CoMnF6 (P-1) by r2SCAN+U → net moment 0.00 μB/atom
Mg3SeBr4 (I212121) by PBE → energy of formation -1.40 eV/atom